| Compound | Space group | System | Method | Remark | Result |
|---|---|---|---|---|---|
| Mg2Ga3AlO8 | R3m | (0001)-plane biaxial strain: -1.5% | r2SCAN | without LO-TO splitting | highest zone-center phonon 756 cm⁻¹ |
| Ca2RuGa3 | R-3m | - | r2SCAN | - | resistivity times mean free path, ρλ (along c) 17.60 10⁻¹⁶ Ω m² |